Within r²SCAN, Rh2SrO6 in P-31m, No. 162 (remark: doubtful) is found to have an arithmetic mean of the Voigt and Reuss shear moduli of 23.33 GPa, a Young's modulus E in the Hill approximation of 65.08 GPa, a C11 of 170.4 GPa, a C12 of 143.7 GPa, a C13 of 67.67 GPa and a C33 of 105.3 GPa.